Computed values

Au2GaBi in C2/m | r2SCAN meta-GGA | absorption cross section per unit volume of a small sphere in water from 400 to 700 nm 10 μm²/μm³ | absorption cross section per unit volume of a small sphere in water from 700 to 1350 nm 1.9 μm²/μm³
monoclinic Cu2Sr3Ge4 in C2/m | r2SCAN meta-GGA | absorption cross section per unit volume of a small sphere in water from 400 to 700 nm 15 μm²/μm³ | absorption cross section per unit volume of a small sphere in water from 700 to 1350 nm 7.5 μm²/μm³
La2In5Bi5 in C2/m | r²SCAN+rVV10 | absorption cross section per unit volume of a small sphere in water from 400 to 700 nm 13 μm²/μm³ | absorption cross section per unit volume of a small sphere in water from 700 to 1350 nm 3.3 μm²/μm³
MgIn8Ga2 in Cmmm | r2SCAN meta-GGA | absorption cross section per unit volume of a small sphere in water from 400 to 700 nm 4.0 μm²/μm³ | absorption cross section per unit volume of a small sphere in water from 700 to 1350 nm 1.0 μm²/μm³
Pt4AlSi3 in Pm | r2SCAN meta-GGA | absorption cross section per unit volume of a small sphere in water from 400 to 700 nm 9.9 μm²/μm³ | absorption cross section per unit volume of a small sphere in water from 700 to 1350 nm 6.6 μm²/μm³
V2Ru3Rh3 in Pmmm | r2SCAN meta-GGA | absorption cross section per unit volume of a small sphere in water from 400 to 700 nm 5.7 μm²/μm³ | absorption cross section per unit volume of a small sphere in water from 700 to 1350 nm 2.4 μm²/μm³
tetragonal ordered BaAg2Sb1.5As0.5 in P-4m2 | r²SCAN+rVV10 | absorption cross section per unit volume of a small sphere in water from 400 to 700 nm 13 μm²/μm³ | absorption cross section per unit volume of a small sphere in water from 700 to 1350 nm 13 μm²/μm³
Pa2Os2In in P4/mbm | r2SCAN meta-GGA | absorption cross section per unit volume of a small sphere in water from 400 to 700 nm 10 μm²/μm³ | absorption cross section per unit volume of a small sphere in water from 700 to 1350 nm 3.1 μm²/μm³